hexagonal tantalum nitride in P-62m, substitutional rhodium impurity at the tantalum site, lowest-energy inequivalent site, rich limits bounded by the elemental phases or spontaneous vacancy formation, competing compounds not considered by r²SCAN (remark: not checked against measurements; may not be converged with the cell's size) → defect formation energy of dissolved Rh, Ta-rich chemical potentials, bulk Rh reference 3.38 eV, defect formation energy of dissolved Rh, N-rich chemical potentials, bulk Rh reference 0.68 eV